formula & system & method & remark & result \\
\hline
amorphous In-Ga oxide (In:Ga = 1:2) & metal with a share of the trapped electrons at interstitial H (charge -1; with two electrons trapped on metals) & LAK on r²SCAN geometries & such values missed their lab check; a learned potential made the glass; some sites aren't minima in HSE06; most sites include a lasting rearrangement of the glass; most sites are probably less stable than at charge +1 & ⁷¹Ga nuclear quadrupole coupling constant C_Q (mean absolute value, 19 sites with Ga in that position) 23.9 MHz; smallest absolute ⁷¹Ga NQCC (C_Q) across 19 sites where that atom is Ga 13.6 MHz; maximum magnitude of C_Q(⁷¹Ga) over 19 such Ga sites 39.0 MHz; 1σ scatter in the magnitude of C_Q(⁷¹Ga) over 19 sites occupied by Ga 8.3 MHz \\
amorphous form of Ga$_2$O$_3$ & nearest metal to an H on metal at an O vacancy holding two H (charge 0) & DFT-r2SCAN & such values missed their lab check; a learned potential made the glass & ⁷¹Ga nuclear quadrupole coupling constant C_Q (mean absolute value, 16 sites with Ga in that position) 21.8 MHz; smallest absolute ⁷¹Ga NQCC (C_Q) across 16 sites where that atom is Ga 4.6 MHz; maximum magnitude of C_Q(⁷¹Ga) over 16 such Ga sites 40.3 MHz; 1σ scatter in the magnitude of C_Q(⁷¹Ga) over 16 sites occupied by Ga 10.4 MHz; average magnitude of ⁷¹Ga C_Q in GaO_3H_1 environments (7 sites) 22.1 MHz; average magnitude of ⁷¹Ga C_Q in GaO_4H_1 environments (7 sites) 23.6 MHz \\